Hg<sub>3</sub>Nb<sub>4</sub>Re<sub>4</sub>Ti<sub>4</sub> (space group I4/mmm, tetragonal) / r²SCAN / maximum local magnetic moment: 0.98 μ_B / magnetic polarization J: 0.00 T / absolute spin polarisation at the Fermi level: 0.00 % / magnetic energy difference ΔE = E<sub>other</sub> − E<sub>FM</sub> (lowest-energy other order): -6 meV per magnetic atom
O<sub>4</sub>RhTa (space group I4<sub>1</sub>md, tetragonal) / r²SCAN / formation energy from the elements: -2.18 eV per atom